formula, symmetry, case, theory, optical birefringence at 10600 nm, shortest phase-matching SHG output wavelength [nm]
chalcopyrite InGaP2, No. 122, wavelength: 10600, "crystal optics for second-harmonic generation (r2SCAN+rVV10's bands, shifted to HSE06's gap)", 0.023, 2046